{"formula": "monoclinic IrPt3S8", "sg": "P2/m", "case": "temperature: 300, mass of: S, mass: 79.0", "xc": "Boltzmann equation in r2SCAN, with S's mass set to 79", "r2SCAN Boltzmann-transport lattice thermal conductivity κ_lat at room temperature, averaged over x, y and z, with the mass of one element artificially changed [W/(m·K)]": 23.80, "largest eigenvalue of κ_lat (r2SCAN, phonon BTE, T = 300 K, one element's mass altered) [W/(m·K)]": 49.08, "smallest principal component of the lattice thermal conductivity tensor at room temperature from the Boltzmann transport equation with r²SCAN and a modified mass for one element [W/(m·K)]": 3.17, "lattice thermal conductivity anisotropy κ_max/κ_min at room temperature with one element's mass changed (BTE, r2SCAN)": 15.47, "mean phonon thermal conductivity of the isotopically pure crystal at room temperature from the Boltzmann transport equation in r2SCAN, with the mass of one element altered [W/(m·K)]": 24.20, "average frequency-normalised phonon broadening at room temperature from Boltzmann transport in r2SCAN with a modified mass for one element [%]": 0.29}
{"formula": "delta-gallium(III) oxide", "case": "temperature: 300, mass of: Ga, mass: 157.2", "xc": "Boltzmann equation in r2SCAN, with Ga's mass set to 157.2", "r2SCAN Boltzmann-transport lattice thermal conductivity κ_lat at room temperature, averaged over x, y and z, with the mass of one element artificially changed [W/(m·K)]": 8.39, "largest eigenvalue of κ_lat (r2SCAN, phonon BTE, T = 300 K, one element's mass altered) [W/(m·K)]": 8.39, "smallest principal component of the lattice thermal conductivity tensor at room temperature from the Boltzmann transport equation with r²SCAN and a modified mass for one element [W/(m·K)]": 8.39, "lattice thermal conductivity anisotropy κ_max/κ_min at room temperature with one element's mass changed (BTE, r2SCAN)": 1.00, "mean phonon thermal conductivity of the isotopically pure crystal at room temperature from the Boltzmann transport equation in r2SCAN, with the mass of one element altered [W/(m·K)]": 8.47, "average frequency-normalised phonon broadening at room temperature from Boltzmann transport in r2SCAN with a modified mass for one element [%]": 2.60}